* LaSi2TaO8 in I-4m2, tetragonal, Sb_Si (site 1 of 2), 25% Sb: HSE (remark: doubtful) net spin magnetization integrated over the cell 0.500 μB, largest on-site spin moment 0.114 μB
* (010) NiP surface in Pbca, orthorhombic, 10.3 Å film: GGA-PBEsol DOS within ~0.4 eV of EF 0.457 states/eV per atom